Calculated properties

[DFT-r2SCAN] missing O atom with S added, near the boundary of amorphous SiO2 on amorphous InGaZnO4, at a depth of 3.3 Å in amorphous InGaZnO4 from interface 1 (remark: one site in one model; one charge is only metastable; the glass itself may hold the carrier; the same calculation in HSE06 missed its lab check): thermodynamic transition level ε(+2/+1) relative to the valence band maximum of amorphous InGaZnO4 = 1.66 eV